Calculated properties

Formula; Symmetry; System; Theory; Density [g/cm³]; Mean distance to the nearest neighbour [Å]; Lattice constant a [Å]; Lattice constant b [Å]; Lattice constant c [Å]; Β of the conventional cell [°]
Zn4Se2TeS; Pm; 1 + 1 superlattice; PBEsol; 5.272; 2.402; 6.577; 4.004; 6.926; 90.01